Computed values

Within ωB97X-D3(BJ), gaseous AlH(OH)⁺ (singlet, cation of: hydrido(hydroxo)aluminium) is found to have a Hirshfeld atomic charge of Al of 1.11 e, a charge from Hirshfeld population analysis on the lone H bound to the central Al of -0.01 e and a Hirshfeld charge of the hydroxo ligand of -0.10 e.

Within ωB97X-D3(BJ), gaseous AlMe2(NHtBu)⁻ (doublet, anion of: (tert-butylamido)dimethylaluminium) (remark: the ion is at best metastable) is found to have a Hirshfeld atomic charge of Al of 0.09 e, a sum of Hirshfeld atomic charges within each CH3 ligand of -0.35 e, a Hirshfeld charge on the tert-butylamido ligand of -0.40 e, a Hirshfeld spin population on the Al atom of 0.69, a Hirshfeld spin population on each methyl ligand of 0.08 and a Hirshfeld spin population on the tert-butylamido ligand of 0.13.